* trigonal ordered Zr₀.₂₅Ti₀.₇₅As (P3m1), (011̄1) facet: DFT-r2SCAN surface energy σ 1.29 J/m2